First-principles data

## AgAuSc2O4 (P2/m), temperature: 300, carriers: holes, doping: 19
phonons at Γ and the response to a field (r2SCAN+rVV10) results
static permittivity, as AMSET was given it: 12.8
polar phonon's effective energy: 63 meV